* a-Al2O3 (7.2 OH/nm²), reaction [C2H5O]* + MoF6 → F* + [C2H5O]MoF5 at a full inhibitor layer of ethanol (bound by EtOH + OH* → C2H5O* + H2O; 5.4 per nm²), less one molecule per cell,, simulation cell cross-section 1.11 nm²: r²SCAN+rVV10 (remark: not checked against measurements; one patch of a glass that a learned potential made; the slab has a lower form) reaction energy (from the separated reactants to the adsorbed products) -1.72 eV, reaction energy (from the separated reactants to the separated products) -0.81 eV
* elementary step SiCl3CH3* → SiCl2CH3* + Cl* on the Si-terminated (011) surface of IrSi (axes b < a < c): rev-vdW-DF2 (remark: not checked against measurements) reaction energy (each species adsorbed separately) -1.59 eV
* CH3* → CH2* + H* on CH3-precovered Rh(111) (7.9 CH3/nm²), cell cross-section 1.01 nm^2: r²SCAN+rVV10//rev-vdW-DF2 (remark: not checked against measurements; the layer rearranges into a higher form than its reference, and a lower one may exist; the search may have missed a lower arrangement of the layer; the slab's lower magnetic state isn't used) reaction energy (each species adsorbed separately) 0.13 eV
* the reaction Al(CH3CH(CH2)CH3)2F* → Al(CH3CH(CH2)CH3)2* + F* on Al/Ni-terminated NiAl(110): optB88-vdW//rev-vdW-DF2 (remark: this method puts whole depositions too far uphill) reaction energy (each species adsorbed separately) 0.64 eV
* the reaction H2O* + Cl* → HCl* + OH* on Si-terminated Mo3Si(110): RPBE//rev-vdW-DF2 (remark: not checked against measurements) reaction energy (each species adsorbed separately) 0.47 eV
* clean (110) surface of molybdenum, reaction MoOF4 → MoOF3* + F* at a full inhibitor layer of aniline (bound by aniline → C6H6N* + ½ H2; 2.6 per nm²), simulation cell cross-section 1.54 nm²: optB88-vdW//r²SCAN+rVV10 (remark: not checked against measurements; the inhibitors move aside, over an unknown barrier) reaction energy (from the separated reactants to the adsorbed products) -1.51 eV
* dissociation of adsorbed Ru(CH2CHCH2)2 into adsorbed Ru(CH2CHCH2)(CH2CCH2) and H on Ru(0001): rev-vdW-DF2 (remark: this method puts whole depositions too far uphill) reaction energy (each species adsorbed separately) -0.41 eV
* surface dissociation step CH3NHCH2CH* + * → CH3NCH2CH* + H* on Ni/Si-terminated NiSi(111): r²SCAN+rVV10//rev-vdW-DF2 (remark: not checked against measurements) reaction energy (each species adsorbed separately) -0.49 eV
* clean C54-TiSi2(001), reaction SiMe2(NMe2)2 → SiMe2(NMe2)* + NMe2* (with further changes of bonds; SiMe2(NMe2)2 = bis(dimethylamino)dimethylsilane), simulation cell cross-section 1.57 nm²: rev-vdW-DF2//r²SCAN+rVV10 (remark: not checked against measurements; other bonds change too; the slab has a lower form) reaction energy (from the separated reactants to the adsorbed products) -1.83 eV
* amorphous-phase MgSiO3, reaction Mg-O + HF → Mg-F + H-O of one molecule with one Mg-O bond, a single bond of length 2.03 Å selected for low TS energy, target Mg bound to 5 O, departing O bound to 1 Si plus 2 Mg at 132° and 134° from the bond: PBE0-D3(BJ) on r²SCAN+rVV10 geometries (remark: the same calculation in r2SCAN+rVV10 missed its lab check on reaction energies; a learned potential made the glass; other bonds change too; the search is unsure in glasses with a metal; the molecule falls apart with no barrier; the attacked bond doesn't fully break) reaction energy (from the free gas and the empty glass, negative if favourable) -1.31 eV
* bare Cu(111), reaction Hf(OtBu)4 → C16H35HfO4* + H* (by C-H scission; Hf(OtBu)4 = tetrakis(tert-butoxo)hafnium) at a full inhibitor layer of pyridine (bound by pyridine → C5H4N* + ½ H2; 4.7 per nm²), 1.48 nm² cell: rev-vdW-DF2//r²SCAN+rVV10 (remark: not checked against measurements; the inhibitors move aside, over an unknown barrier) reaction energy (from the separated reactants to the adsorbed products) 2.36 eV
* decomposition of adsorbed MoO2Cl2 to adsorbed MoO2Cl and adsorbed Cl on the silicon-terminated (10-11) face of hexagonal MoSi2: r²SCAN+rVV10//rev-vdW-DF2 (remark: this method puts whole depositions too far uphill) reaction energy (each species adsorbed separately) -0.51 eV
* Cu2O(100) surface bearing 5.6 bridging OH groups per nm², representing the native oxide of copper, reaction [C2H3O2]* + MoCl5 → Cl* + [C2H3O2]MoCl4* at a full inhibitor layer of acetic acid (bound by AcOH + OH* → C2H3O2* + H2O; 5.6 per nm²), less one molecule per cell,, simulation cell cross-section 1.43 nm²: r²SCAN+rVV10 (remark: not checked against measurements; in the adsorbed product the ligand only bridges to the surface) reaction energy (from the separated reactants to the adsorbed products) -1.87 eV
* decomposition of adsorbed Al(Me-amd)I to adsorbed AlI and adsorbed Me-amd on CoAl(110) terminated by both Al and Co, Me-amd: N,N'-dimethylacetamidinate: RPBE//rev-vdW-DF2 (remark: this method puts whole depositions too far uphill; a bond is so stretched that an adsorbate may be little more than its pieces) reaction energy (each species adsorbed separately) 0.95 eV
* amorphous Si3N4 film surface with NH2 and NH site densities of 4.3 and 4.3 nm⁻², respectively, reaction N-H* + Hf(NO3)4 → N-Hf(NO3)3* + HNO3 at a full inhibitor layer of acetic acid (bound by AcOH + NH2* → C2H3O2* + NH3; 4.3 per nm²), simulation cell cross-section 1.16 nm²: optB88-vdW//r²SCAN+rVV10 (remark: not checked against measurements; its edge-sharing tetrahedra may be unusually reactive; one patch of a glass that a learned potential made; the slab has a lower form) reaction energy (from the separated reactants to the adsorbed products) 0.37 eV, reaction energy (from the separated reactants to the separated products) 0.52 eV
* transformation of surface-bound Ti(NH)I4 into surface-bound Ti(HI)NI3 on the nitrogen/titanium-terminated (100) face of TiN: optB88-vdW//rev-vdW-DF2 (remark: this method puts whole depositions too far uphill) reaction energy (each species adsorbed separately) 1.26 eV
* hydroxylated monoclinic ZrO2(-111) with 4.5 bridging OH nm⁻², reaction [C4H11O3P]* + Ru(tmm)(CO)3 → [C4H11O3P]Ru(tmm)(CO)2* + CO (Ru(tmm)(CO)3 = tricarbonyl(trimethylenemethane)ruthenium) at a full inhibitor layer of butylphosphonic acid (bound by BuPO3H2 + OH* → PC4H10O3* + H2O; 4.5 per nm²), simulation cell cross-section 1.33 nm²: ωB97M-V//r²SCAN+rVV10 (remark: not checked against measurements; the reference layer relaxed to a lower form) reaction energy (from the separated reactants to the adsorbed products) 0.96 eV
* organosilicate glass (SiCOH) with CH3/Si = 1 (Si22C22O33H66 model), reaction Si-O + NH3 → Si-NH2 + H-O of one molecule with one Si-O bond, one typical bond, r = 1.63 Å, θ(Si–O–Si) = 148°, nearest neighbors of attacked Si: 3 O and 1 C, of leaving O: 2 Si: r²SCAN on r²SCAN+rVV10 geometries (remark: the same calculation in r2SCAN+rVV10 missed its lab check on reaction energies; the glass is a bond-switching model) reaction energy (from the free gas and the empty glass, negative if favourable) 0.78 eV
* clean (110) surface of tungsten, reaction [C2H3O2]* + Mo(MeCp)(CO)2(NO) → [C2H3O2]Mo(MeCp)(CO)(NO)* + CO (Mo(MeCp)(CO)2(NO) = dicarbonyl(methylcyclopentadienyl)(nitrosyl)molybdenum) at a full inhibitor layer of acetic acid (bound by AcOH → C2H3O2* + ½ H2; 7.4 per nm²), simulation cell cross-section 1.48 nm²: rev-vdW-DF2//r²SCAN+rVV10 (remark: not checked against measurements) reaction energy (from the separated reactants to the adsorbed products) 0.95 eV, reaction energy (from the separated reactants to the separated products) 0.96 eV
* hydrogenated amorphous SiCN with 39 atomic percent hydrogen (simulated as Si36N22C28H54), reaction Si-C + HBr → Si-Br + H-C of one molecule with one Si-C bond, site selected as typical, Si–C distance 1.89 Å, first shell of 3 N and 1 C for the attacked Si, 2 H and 2 Si for the leaving C, Si–C–neighbor angles 107°, 110°, 115°: r²SCAN+rVV10 (remark: this method missed its lab check on reaction energies; the glass is a bond-switching model; the molecule splits at another bond first) reaction energy (from the free gas and the empty glass, negative if favourable) 0.70 eV
* Ti(0001) bearing 0.8 terrace Cl per nm², etch step *Ti + *Cl → TiCl(g) (the Ti is an adatom, and takes Cl from the terrace), 1.19 nm^2 surface supercell: rev-vdW-DF2//r²SCAN+rVV10 (remark: not checked against measurements; its electronic state is in doubt; r2SCAN+rVV10's magnetism here may be an artefact) reaction energy (to the adsorbed products, before desorption) 0.08 eV
* Si3H8* + F* -> SiH3SiH2SiH2* + HF* step on the Si-terminated tetragonal WSi2(112) slab: rev-vdW-DF2 (remark: not checked against measurements) reaction energy (each species adsorbed separately) 0.82 eV
* monolayer MoS2, with one top S in 16 missing, etch step F2(g) → F (on 1 S) + F (on 3 Mo) (F2 breaking its F-F bond), supercell cross-section 1.40 nm²: HSE06-D3(BJ)//r²SCAN+rVV10 (remark: not checked against measurements) reaction energy (from the separated reactants to the product) -4.31 eV
* dissociation of adsorbed CHC into adsorbed C2 and H on Pt(111): RPBE//rev-vdW-DF2 (remark: not checked against measurements) reaction energy (each species adsorbed separately) 0.92 eV